Calculated properties

Crystal	System	Method	ΔE_sub [eV]
cubic inverse perovskite Ba3SnN	In_Sn center, 1 in 8	DFT-PBEsol	0.83